DFT results

Crystal  System  Functional  Quadrupole coupling eQVzz/h of ¹¹B [MHz]  Net spin on the atom (in its Voronoi cell) [electrons]  Net s spin on the atom (in its PAW sphere) [electrons]  Net p spin on the atom (in its PAW sphere) [electrons]
c-boron nitride  Si–vacancy complex (Si_B–Vac_N), charge -1, spin 1/2, about C1 symmetry, nucleus: B with 4 N at 1.54 to 1.57 Å, 2.48 Å from the atom with the most spin  HSE06  -0.14  0.014  0.003  0.009